First-principles data

Crystal & Symmetry & Functional & Remark & Result \\
\hline
CeAg2Cl8 & C2/c & r2SCAN+rVV10 & - & Cl–Cl nearest-neighbor distance 2.04 Å; first-neighbor distance r(Ce–Cl) 2.56 Å; first-neighbor distance r(Ag–Cl) 2.59 Å \\
Cs2NpO2Se2 & C2/m & r2SCAN+rVV10 & - & magnetic moment per atom 0.00 Bohr magnetons per atom \\
LiPdPSe$_4$ & No. 140 & DFT (r2SCAN) & - & principal component of the electric field gradient at the selenium site 38.1 ×10²¹ V/m²; selenium electric field gradient (EFG) asymmetry parameter 0.84 \\
Ba-Zn-Ga compound Ba$_4$Zn$_3$Ga$_5$ & No. 187 & DFT (r2SCAN) & metallic, and in good metals electrons carry most of the heat & bulk-to-shear modulus ratio 1.97; P-wave velocity V$_P$ 3.49 km s⁻¹; transverse acoustic velocity 1.92 km s⁻¹; mean acoustic wave velocity 2.14 km s⁻¹; Debye temperature 208 K; theoretical minimum κ$_L$ 0.44 W/m·K \\